compound  symmetry  system  experiment  functional  remark  result
ytterbium dibromide (110) surface  #60  10.1 Å film  -  HSE12s  -  theoretical band gap 4.06 eV
Zr₃AlC₂ MAX phase  #194  boron incorporated on the carbon sublattice (BC), 1 in 16  -  r2SCAN  -  density of states N(E) averaged over approximately EF ± 0.4 eV 0.282 states/eV per atom
lanthanum palladium gallium arsenide La₂Pd₄GaAs₃  #21  -  -  HSE06  -  density of states N(E) averaged over approximately EF ± 0.4 eV 0.354 states/eV per atom
Ba-La-In compound Ba₃LaIn₄  #123  -  -  SevenNet-0 (machine-learned potential)  doubtful: it relaxed to a cell whose proportions differ from the given one's by over 8%  volume per atom 36.7 Å³ per atom
H3SeBr  R3m  -  -  HSE06+D3  -  K0 12 GPa
Hf-Ir-Al compound HfIrAl₂  #63  (010) surface plane, 4.8 Å film  -  PBEsol  -  density of states N(E) averaged over approximately EF ± 0.2 eV 0.993 states/eV per atom
Al₆P₂As₃Sb  #156  neutral vacancy on the aluminum sublattice (VAl) (site 5 of 6), 48-atom cell  -  AM05  doubtful: the moment doesn't fit the electron count, so bands are partly filled on this k-mesh  theoretical widest gap in the density of states around EF 0.509 eV; theoretical E_LUMO − E_HOMO 0.000 eV
La-Ir-Pd-Al compound La₂Ir₃PdAl₄  #115  neutral palladium on the lanthanum site (PdLa), 40-atom cell, from the pure elements  -  r²SCAN+SOC  doubtful: it includes the strain energy of another functional's geometry  defect formation enthalpy ΔHf 2.73 eV
Mn-Ga compound MnGa₄  #166  -  -  PBEsol+DMFT  -  largest paramagnetic-state d-shell local moment at long times 0.656 μB; maximum equal-time d-shell moment 1.986 μB
V-Au compound VAu₈  #139  -  -  HSE06  not the ground state; doubtful: it includes the strain energy of another functional's geometry  heat of formation -0.07 eV/atom
Pd-Pt-In compound Pd₄Pt₄In  #139  -  -  LAK  doubtful: it includes the strain energy of another functional's geometry  ΔE_mix vs. I4/mmm Pt₈In and I4/mmm Pd₈In -29.92 meV atom⁻¹
Ca₃ZnPS₂Cl  #71  -  -  r2SCAN  -  volume per atom 22.4 Å³ per atom
rock-salt GaN  Fm-3m  (110) surface, 4.5 Å film  bulk GaN (hexagonal, P63mc): band gap = 3.4 eV  r2SCAN  -  theoretical band gap 0.00 eV
Li₂BeGeSe₄  #82  -  -  AM05  -  volume per atom 21.7 Å³ per atom
L10 NiPt  -  gallium incorporated on the platinum sublattice (GaPt), 1 in 16  -  PBEsol  -  lattice parameter along the a axis 2.675 Å; cell length c 3.571 Å; average distance from the dopant site to its 12 nearest neighbors 2.604 Å; volumetric strain based on volume per atom -0.503 %
La-Ru-Sn compound LaRuSn₃  #107  (100) surface plane, 4.7 Å film  -  r²SCAN+SOC  -  surface energy γ 0.92 J/m2
yttrium iridium gold carbide Y₂IrAuC  #123  -  -  MACE-MPA-0 (machine-learned potential)  -  elastic constant C44 28.60 GPa; Poisson's ratio (Voigt–Reuss–Hill average) 0.315
hafnium sulfide Hf₂S₃  #12  -  -  r2SCAN  -  lattice parameter along the a axis 6.212 Å; unit cell dimension b 10.74 Å; cell length c 6.277 Å; density ρ 7.611 g/cm^3; average nearest-neighbor distance 2.513 Å; conventional unit-cell parameter β 109.2 °
RuTeSe  #10  -  -  r2SCAN  -  volume per atom 21.0 Å³ per atom
Y-Sc-Ir compound YSc₂Ir₃  #123  (110) surface plane, 6.8 Å film  -  LDA  doubtful: it includes the strain energy of another functional's geometry  surface energy γ 2.06 J/m2
Co-Pd compound Co₄Pd₃  #71  (100) surface plane, 5.2 Å film  -  PBEsol  -  surface energy γ 2.24 J/m2
ScFeSi  P4/nmm  -  -  HSE06  -  density of states N(E) averaged over approximately EF ± 0.4 eV 0.476 states/eV per atom
cadmium tin selenide CdSn₄Se₅  #87  (100) surface plane, 9.3 Å film  -  PBEsol  -  theoretical band gap 0.40 eV
K2Sn4SeS7  P1  -  -  r2SCAN  doubtful: the cells may differ in a second way, such as a distortion that only some of them made, so their differences needn't come from the stated change  ΔE_mix vs. Cm KSn₂Se₄ and Cm KSn₂S₄ 1.934 meV atom⁻¹